Simulation summary

compound  symmetry  case  observed  functional  result
CrCsP$_2$Se$_7$  C2  at 0.5 GPa  -  HSEsol  net spin moment 0.27 μB/atom
CrMnSb2  P-3m1  -  -  GGA-PBE  lattice parameter along the a axis 4.049 angstrom; lattice parameter c 5.672 angstrom; crystal density 7.227 g/cm³; nearest-neighbor distance averaged over all atoms 2.733 angstrom
zinc telluride  -  +0.8% uniaxial strain along [001]  unstrained ZnTe (cubic, F-43m): band gap 2.25 eV (300 K)  PBE0  theoretical direct gap E$_g$,dir 2.467 eV
Pd$_2$Eu$_2$Ge  Fdd2  -  -  PBE+U  lattice parameter along the a axis 10.27 angstrom; unit cell dimension b 15.78 angstrom; lattice parameter c 5.866 angstrom